DFT results

Q: What does r2SCAN meta-GGA give for S_P (next to 1 Al and 3 Ga) in Ga7AlN6P2 in No. 156 (1 in 8)?
A: The unit cell dimension a is 3.328 angstrom, the cell parameter along the c axis is 22.10 angstrom, the doped-site bond distance d_avg, averaged over the 4 nearest neighbours is 2.313 angstrom and the change in cell volume per atom is 0.253 %.

Task: estimate the r2SCAN meta-GGA result for Zn_Ag in a sheet of Ag2HfCl6 (1 in 8).
Answer: unit cell dimension a 6.693 angstrom, thickness between the outermost atoms 2.899 angstrom, doped-site bond distance d_avg, averaged over the 6 nearest neighbours 2.544 angstrom and relative change in area per atom -1.050 %

Q: What does DFT (PBEsol) give for Sn_Ta in GdTaO4 in No. 13 (1 in 4)?
A: The unit cell dimension a is 5.168 angstrom, the lattice constant b is 5.468 angstrom, the cell parameter along the c axis is 5.343 angstrom, the doped-site bond distance d_avg, averaged over the 6 nearest neighbours is 2.097 angstrom and the change in cell volume per atom is 0.589 %.

Q: What does r2SCAN meta-GGA give for Bi_Y in Y2V2O7 in No. 227 (1 in 8)?
A: The unit cell dimension a is 10.02 angstrom, the doped-site bond distance d_avg, averaged over the 2 nearest neighbours is 2.244 angstrom and the change in cell volume per atom is 0.820 %.

Q: What does r2SCAN meta-GGA give for Sb_P (site 1 of 4) in Ga5AlP4As2 in No. 6 (1 in 8)?
A: The unit cell dimension a is 6.841 angstrom, the lattice constant b is 3.949 angstrom, the cell parameter along the c axis is 9.661 angstrom, the doped-site bond distance d_avg, averaged over the 4 nearest neighbours is 2.557 angstrom and the change in cell volume per atom is 3.114 %.

Task: estimate the r2SCAN meta-GGA result for Ga_Ge (site 4 of 5) in SnGe8Si3 in No. 5 (1 in 24).
Answer: unit cell dimension a 5.676 angstrom, lattice constant b 17.08 angstrom, cell parameter along the c axis 5.665 angstrom, doped-site bond distance d_avg, averaged over the 4 nearest neighbours 2.449 angstrom and change in cell volume per atom 0.004 %

Task: estimate the r2SCAN meta-GGA result for Ti5RhPd4 in No. 123.
Answer: unit cell dimension a 2.850 angstrom, cell parameter along the c axis 18.74 angstrom, volumetric mass density 8.376 g/cc, average nearest-neighbor distance 2.738 angstrom and minimum nearest-neighbour distance 2.673 angstrom

Task: estimate the r2SCAN meta-GGA result for CaZn2 in No. 194.
Answer: unit cell dimension a 5.549 angstrom and cell parameter along the c axis 8.768 angstrom

Q: What does r2SCAN meta-GGA give for HfMoAs in No. 189?
A: The unit cell dimension a is 7.088 angstrom, the cell parameter along the c axis is 3.475 angstrom, the volumetric mass density is 11.51 g/cc, the average nearest-neighbor distance is 2.637 angstrom and the minimum nearest-neighbour distance is 2.513 angstrom.

Task: estimate the r2SCAN meta-GGA result for Sc5Si2Te2 in No. 64.
Answer: unit cell dimension a 14.35 angstrom, lattice constant b 7.316 angstrom, cell parameter along the c axis 7.331 angstrom, volumetric mass density 4.628 g/cc, average nearest-neighbor distance 2.795 angstrom and minimum nearest-neighbour distance 2.701 angstrom

Task: estimate the r2SCAN meta-GGA result for Ru substituting for Mg in Mg2Si in Fm-3m (1 in 32).
Answer: unit cell dimension a 6.305 angstrom, doped-site bond distance d_avg, averaged over the 4 nearest neighbours 2.533 angstrom and change in cell volume per atom -1.559 %

Q: What does HSE06 hybrid DFT give for TlAlI4 in No. 14?
A: The unit cell dimension a is 8.331 angstrom, the lattice constant b is 8.306 angstrom and the cell parameter along the c axis is 16.47 angstrom.

Q: What does r2SCAN meta-GGA give for Au_Ga in LaCu2GaGe in No. 107 (1 in 5)?
A: The unit cell dimension a is 4.267 angstrom, the cell parameter along the c axis is 10.08 angstrom, the doped-site bond distance d_avg, averaged over the 5 nearest neighbours is 2.644 angstrom and the change in cell volume per atom is 0.760 %.

Q: What does r²SCAN+D3(BJ) give for 1T-PtS2 in P-3m1?
A: The unit cell dimension a is 3.552 angstrom and the cell parameter along the c axis is 5.089 angstrom.
Measurements on it find a = 3.542, c = 5.043 Å (CdI2 type, single crystal).

Q: What does r2SCAN meta-GGA give for Na substituting for Ag in Ag3SO4F in P-43m (1 in 12)?
A: The unit cell dimension a is 4.983 angstrom, the doped-site bond distance d_avg, averaged over the 6 nearest neighbours is 2.393 angstrom and the change in cell volume per atom is -0.707 %.

Task: estimate the r2SCAN meta-GGA result for Sn_Ga in Y2CuGa in No. 123 (1 in 8).
Answer: unit cell dimension a 3.504 angstrom, cell parameter along the c axis 7.202 angstrom, doped-site bond distance d_avg, averaged over the 14 nearest neighbours 3.336 angstrom and change in cell volume per atom 1.109 %